According to r2SCAN+U, monoclinic Rb₂Co₃F₈ (rubidium cobalt fluoride) [C2/m] has an n-type DOS effective mass of 21 m0, a conduction band effective density of states Nc at 300 K of 2.5e+21 cm⁻³, a gap to the next-higher conduction band in the same spin channel of 0.00 eV, an energy offset to the CBM of the other spin channel of 0.18 eV, a hole effective mass mh* of 13 m0 and a hole DOS effective mass of 6.5 m0.
According to r2SCAN+rVV10, monoclinic AgCd₅Cl₁₂ (silver cadmium chloride) [C2/m] has an n-type DOS effective mass of 16 m0, a conduction band effective density of states Nc at 300 K of 1.7e+21 cm⁻³, a gap to the next-higher conduction band in the same spin channel of 2.96 eV, a hole effective mass mh* of 37 m0, an in-plane effective mass of holes of 34 m0 and a hole DOS effective mass of 14 m0.
At the r2SCAN level, rhombohedral Be₂(BO₃)F [R3̄c] shows an n-type DOS effective mass of 0.62 m0, a conduction band effective density of states Nc at 300 K of 1.2e+19 cm⁻³, a gap to the next-higher conduction band of 1.93 eV, a hole effective mass mh* of 2.3 m0, a hole DOS effective mass of 3.7 m0 and a 300 K effective density of valence-band states NV of 1.8e+20 cm⁻³.
According to r2SCAN+U, MgGa2VO6 [P1] has an n-type DOS effective mass of 3.8 m0, a conduction band effective density of states Nc at 300 K of 1.9e+20 cm⁻³, a gap to the next-higher conduction band in the same spin channel of 0.19 eV, an energy offset to the CBM of the other spin channel of 0.76 eV, a hole effective mass mh* of 7.3 m0 and a hole DOS effective mass of 9.0 m0.
At the r2SCAN+rVV10 level, C10H28Cl4N4O4 [P-1] shows an n-type DOS effective mass of 2.0 m0, a conduction band effective density of states Nc at 300 K of 7.1e+19 cm⁻³, a gap to the next-higher conduction band of 0.10 eV, a hole effective mass mh* of 9.4 m0, a hole DOS effective mass of 11 m0 and a 300 K effective density of valence-band states NV of 8.9e+20 cm⁻³.
According to r2SCAN, Cs2RbAlH6 [Fm-3m] has an n-type DOS effective mass of 0.40 m0, a conduction band effective density of states Nc at 300 K of 6.4e+18 cm⁻³, a gap to the next-higher conduction band of 1.16 eV, a hole effective mass mh* of 2.7 m0, a hole DOS effective mass of 14 m0 and a 300 K effective density of valence-band states NV of 1.3e+21 cm⁻³.
According to r2SCAN+U, rhombohedral HgNi₂TeO₆ [R3] has an n-type DOS effective mass of 0.27 m0, a conduction band effective density of states Nc at 300 K of 3.5e+18 cm⁻³, a gap to the next-higher conduction band in the same spin channel of 2.59 eV, an energy offset to the CBM of the other spin channel of 0.01 eV, a hole effective mass mh* of 2.9 m0 and a hole DOS effective mass of 3.7 m0.
At the r2SCAN level, cubic K₂AgGaF₆ (potassium silver gallium fluoride) [Fm3̄m] shows an n-type DOS effective mass of 0.50 m0, a conduction band effective density of states Nc at 300 K of 8.8e+18 cm⁻³, a gap to the next-higher conduction band of 4.46 eV, a hole effective mass mh* of 2.9 m0, a hole DOS effective mass of 13 m0 and a 300 K effective density of valence-band states NV of 1.2e+21 cm⁻³.
At the r2SCAN+U level, monoclinic BaSr₂CoF₈ (barium strontium cobalt fluoride) [P2/m] shows an n-type DOS effective mass of 22 m0, a conduction band effective density of states Nc at 300 K of 2.5e+21 cm⁻³, a gap to the next-higher conduction band in the same spin channel of 0.57 eV, a hole DOS effective mass of 35 m0, a 300 K effective density of valence-band states NV of 5.3e+21 cm⁻³ and an energy offset ΔE to the next same-spin valence band of 0.00 eV.
According to r2SCAN, Ba2CaSi4B2O14 [I-42m] has an n-type DOS effective mass of 0.55 m0, a conduction band effective density of states Nc at 300 K of 1e+19 cm⁻³, a gap to the next-higher conduction band of 0.70 eV, a hole DOS effective mass of 20 m0, a 300 K effective density of valence-band states NV of 2.2e+21 cm⁻³ and an energy separation between the two highest valence bands of 0.05 eV.
According to r2SCAN+rVV10, monoclinic TaOI₂Br [C2/m] has an n-type DOS effective mass of 6.3 m0, a conduction band effective density of states Nc at 300 K of 3.9e+20 cm⁻³, a gap to the next-higher conduction band of 0.05 eV, a hole effective mass mh* of 1.0 m0, a hole DOS effective mass of 3.4 m0 and a 300 K effective density of valence-band states NV of 1.6e+20 cm⁻³.
According to r2SCAN+rVV10, cubic Fr₂LiGdI₆ (francium lithium gadolinium iodide) [Fm3̄m] has an n-type DOS effective mass of 26 m0, a conduction band effective density of states Nc at 300 K of 3.4e+21 cm⁻³, a gap to the next-higher conduction band in the same spin channel of 0.04 eV, an energy offset to the CBM of the other spin channel of 0.70 eV, a hole effective mass mh* of 1.2 m0 and a hole DOS effective mass of 4.6 m0.
According to r2SCAN+rVV10, monoclinic TiOCl₃ [P2₁] has an n-type DOS effective mass of 4.8 m0, a conduction band effective density of states Nc at 300 K of 2.7e+20 cm⁻³, a gap to the next-higher conduction band of 0.00 eV, a hole effective mass mh* of 19 m0, a hole DOS effective mass of 18 m0 and a 300 K effective density of valence-band states NV of 1.9e+21 cm⁻³.
At the r2SCAN+rVV10 level, rhombohedral BiSiTe₃ [R3̄] shows an n-type DOS effective mass of 0.19 m0, a conduction band effective density of states Nc at 300 K of 2e+18 cm⁻³, a gap to the next-higher conduction band of 0.52 eV, a hole effective mass mh* of 0.61 m0, a hole DOS effective mass of 0.87 m0 and a 300 K effective density of valence-band states NV of 2e+19 cm⁻³.
According to r2SCAN+rVV10, orthorhombic GdTbAg₂Te₄ (gadolinium terbium silver telluride) [Cmm2] has an n-type DOS effective mass of 0.73 m0, a conduction band effective density of states Nc at 300 K of 1.6e+19 cm⁻³, a gap to the next-higher conduction band in the same spin channel of 0.04 eV, a hole effective mass mh* of 0.45 m0, a hole DOS effective mass of 0.44 m0 and a 300 K effective density of valence-band states NV of 7.3e+18 cm⁻³.
At the r2SCAN level, Cs3MgZn2F9 [P-3m1] shows an n-type DOS effective mass of 0.50 m0, a conduction band effective density of states Nc at 300 K of 8.8e+18 cm⁻³, a gap to the next-higher conduction band of 2.60 eV, a hole effective mass mh* of 6.4 m0, a hole DOS effective mass of 18 m0 and a 300 K effective density of valence-band states NV of 1.9e+21 cm⁻³.